DFT results

The reaction La-O + CH3OH → La-OCH3 + H-O of one molecule with one La-O bond in amorphous phase of La₂Si₂O₇ (at one 2.16 Å bond picked for a low transition state and for a low product, with the attacked La bonded to 6 O, and the leaving O to 3 La at angles of 127° and 138° to the bond, at the transition state) was studied in r2SCAN+rVV10 (remark: a learned potential made the glass; other bonds change too; the attacked bond doesn't fully break), where its imaginary wavenumber ν̃‡ with the spectator glass atoms fixed equals 906 1/cm, its distance between the attacked La and the leaving O equals 2.34 Å, its internuclear distance r between the attacked lanthanum and the oxygen of the attacking molecule equals 2.47 Å, its distance between the O of the molecule and the transferred H equals 1.20 Å and its separation between the departing oxygen and the hydrogen being transferred equals 1.28 Å. The reaction Si-Si + H2S → Si-SH + H-Si of one molecule with one Si-Si bond in amorphous SiC:H with a hydrogen content of 42 at.% (simulation cell Si₄₀C₄₄H₆₀) (at one 2.21 Å bond picked for a low transition state, with the attacked Si bonded to 1 H, 2 C and 1 Si, and the leaving Si to 3 C and 1 Si at angles of 88°, 100° and 115° to the bond, at the transition state) was studied in r2SCAN+rVV10 (remark: the glass is a bond-switching model; other bonds change too; the attacked bond doesn't fully break), where its imaginary wavenumber ν̃‡ with the spectator glass atoms fixed equals 507 1/cm, its Si···Si separation between the attacked centre and the departing atom equals 2.41 Å, its internuclear distance r between the attacked silicon and the sulfur of the attacking molecule equals 2.94 Å, its distance between the S of the molecule and the transferred H equals 2.03 Å and its separation between the departing silicon and the hydrogen being transferred equals 1.77 Å.